Simulation summary

* low-cristobalite SiO2(101) (single-silanol coverage: 4.9 nm⁻²), band of the O-H stretch of OH bonded to Hf (the 3rd highest in wavenumber of 3 such; one mode per cell) at the reacting site after the step O-Hf(NEtMe)(OH)2* + H2O → O-Hf(OH)3* + HNEtMe (earlier: Hf(NEtMe)4 binds at O-H and loses NEtMe as HNEtMe, then H2O replaces the grafted group's NEtMe with OH, releasing HNEtMe (twice)), A_cell = 1.6 nm²: DFT (PBEsol) (remark: not checked against measurements; the product may have lower forms; rough, from few k-points) in-plane IR intensity per cell (x + y) 45 km/mol